First-principles data

ZnCdHg<sub>4</sub>S<sub>2</sub>Se<sub>4</sub> [#8] / PBEsol / shear modulus (VRH average) 16.23 GPa / VRH Young's modulus 44.41 GPa / maximum phonon frequency at Γ (simulation cell) 293.5 cm-1 / enthalpy of mixing ΔH<sub>mix</sub> from the Cmc21 end members CdHg<sub>2</sub>SSe<sub>2</sub> and ZnHg<sub>2</sub>SSe<sub>2</sub> 2.362 meV per atom / Voigt-Reuss-Hill Poisson ratio ν<sub>VRH</sub> 0.368 / speed of sound (longitudinal, polycrystalline) 3.303 km/s
Rh<sub>8</sub>FeCo [#65] / r2SCAN / net magnetic moment μ 0.65 Bohr magnetons per atom
CaNiPN [P4/nmm], (100) surface, 5.4 Å film / LDA (remark: doubtful: it includes the strain energy of another functional's geometry) / γ<sub>surf</sub> 1.53 J m-2
WMo<sub>2</sub>Se<sub>4</sub>Te<sub>2</sub> [#8], isolated sheet, number of layers: 2 / r2SCAN+D3(BJ) / mean nearest-neighbor separation 2.569 angstrom / vertical height h between the lowest and highest atoms 10.30 angstrom / mean interlayer d-spacing 6.759 angstrom
Pb2CdTe3 [Immm] / HSE06 / average volume per atom 32.4 A^3/atom
ZrTiGeSi<sub>3</sub> [#20], neutral V<sub>Zr</sub>, 36-atom host supercell / PBEsol / average DOS within approximately ±0.4 eV of the Fermi level 0.428 states/eV per atom
NbPt<sub>3</sub>Al<sub>2</sub> [#123] / MACE-MPA-0 (machine-learned potential) / ΔH<sub>f</sub> -0.87 eV per atom
KAuSe [#63], (100) facet, 9.7 Å slab / HSE06 / calculated minimum direct band gap 2.570 eV
Co<sub>3</sub>Ga, (100)-oriented film, thickness ≈ 7 Å, Al substituted for the outermost Ga / PBEsol / average DOS within approximately ±0.2 eV of the Fermi level 1.445 states/eV per atom / spin polarisation of the electronic states near the Fermi level -66.74 % / largest single-site spin moment (m<sub>max</sub>) 1.825 μB
MgV<sub>4</sub>GaC<sub>2</sub> [#187] / r2SCAN+D3(BJ)-ATM / ΔH<sub>f</sub> -0.47 eV per atom
MoCr [#221], (110) facet, 8.4 Å slab / LDA / average DOS within approximately ±0.2 eV of the Fermi level 1.166 states/eV per atom
ordered Mg<sub>0.8</sub>Zn<sub>0.2</sub>In [#2], (001) facet, 13.5 Å slab / HSE06 (remark: doubtful: it includes the strain energy of another functional's geometry) / γ<sub>surf</sub> 0.63 J m-2